zincblende InP in F-43m, interstitial oxygen (Oᵢ), charge 0, C1 but nearly Cs symmetry, local vibrational mode: the 5th highest of 5 found about its light atoms, in a phonon gap by DFT (r2SCAN) (remark: its lab check passed, but had no case like this; the defect has a further local mode, which wasn't calculated) -> harm. freq. 196 cm⁻¹, ω_harm (¹⁶O→¹⁸O at defect O) 191 cm⁻¹
OH-terminated amorphous SiO₂ (4.1 OH nm⁻²), band of the symmetric Si-O stretch of O bonded to two Si (mixed with the Si-C stretch of CH2 bonded to C and Si; the lower in wavenumber of 2 such; one mode per cell) at the reacting site after the step O-H* + O-Si(nPr)Cl2* → (O)2Si(nPr)Cl* + HCl (earlier: Si(nPr)Cl3 binds at O-H and loses Cl as HCl), simulation cell of 1.5 nm² by r2SCAN+rVV10 (remark: such values missed their lab check in r2SCAN+rVV10; one small patch, and a learned potential made the glass; the product may have lower forms; less sure, as it couples to atoms that were held) -> harm. freq. 702 cm⁻¹, harmonic vibrational frequency upon H-to-D isotopic substitution 645 cm⁻¹
otherwise H-terminated Ge(110), band of the symmetric B-H stretch of BH2 bonded to Ge (one mode per cell) at the reacting site after the step BH3(g) → BH2* + H* (at two bonded surface atoms (bare Ge and bare Ge)), simulation cell of 1.4 nm² by r2SCAN+rVV10 (remark: the product may have lower forms) -> harm. freq. 2572 cm⁻¹, anharmonic frequency (Morse estimate) 2472 cm⁻¹, harmonic vibrational frequency upon H-to-D isotopic substitution 1859 cm⁻¹
hydroxylated m-HfO₂(-111) (2.3 terminal OH and 2.3 μ-OH per nm²), loss peak (mostly the O-H stretch of OH bonded to two Hf) in the infrared difference spectrum (after less before, reacting groups only, field normal to the surface, 20 cm-1 line width) of the step O-H* + RuCp2 → O-Ru(C5H5)* + CpH, simulation cell of 1.3 nm² by r2SCAN+rVV10 (remark: such values missed their lab check in r2SCAN+rVV10; the product may have lower forms) -> harm. freq. 3759 cm⁻¹
4H-SiC(0001), with one OH on each top Si atom, band of the symmetric C-H stretch of CH3 bonded to N (6 modes per cell) at the reacting site after the step O-H* + Hf(NMe2)4 → O-Hf(NMe2)3* + HNMe2, 1.0 nm² cell by rev-vdW-DF2 (remark: an idealized termination; the product may have lower forms) -> intensity-weighted harmonic frequency ΣI_iω_i/ΣI_i 2855 cm⁻¹
(0001) face of beta-Si₃N₄ carrying 6.0 NH₂ sites and 6.0 NH sites per nm², band of the scissor of NH2 bonded to Si (the lower in wavenumber of 2 such; one mode per cell) at the reacting site after the step N-H* + N-Hf(NH2)3* → (N)2Hf(NH2)2* + NH3 (earlier: HfCl4 binds at N-H and loses Cl as HCl, then NH3 replaces the grafted group's Cl with NH2, releasing HCl (three times)), simulation cell of 1.5 nm² by DFT (PBEsol) (remark: such values missed their lab check in r2SCAN+rVV10; the product may have lower forms) -> harm. freq. 1438 cm⁻¹
HfSiO4 in I41/amd, N on O's site next to Si on Hf's site, charge 0, Cs symmetry, local vibrational mode: the 3rd highest of 3, mostly of atoms other than the defect's Si and N, in a phonon gap by RPBE at r2SCAN's lattice (remark: its lab check passed, but had no case like this; may depend on the cell's size and k-points; may lie within the host's longitudinal optical band) -> harm. freq. 680 cm⁻¹
fluorinated rutile GeO2(110), with 5.6 terminal F and 5.6 bridging F per nm², band of the symmetric Ge-F stretch of F bonded to two Ge (6 modes per cell), simulation cell of 1.1 nm² by r2SCAN+rVV10 (remark: such values missed their lab check in r2SCAN+rVV10) -> intensity-weighted harmonic frequency ΣI_iω_i/ΣI_i 541 cm⁻¹